Computed values

We ran PBEsol on ZrTa7Si8 [Pmmm] and found that its formation enthalpy is -0.34 eV atom⁻¹.
When Be12Mn [I4/mmm] is calculated with PBEsol, the total magnetic moment per atom is 0.10 Bohr magnetons per atom.